DFT results

c-boron nitride, (C_B–V_N) defect complex, charge +1, spin 1/2, about C3v symmetry; PBEsol on HSE06 geometries; total spin population on the B atoms: 0.34 electrons; total spin population on the C atoms: 0.51 electrons; total spin population on the N atoms: 0.15 electrons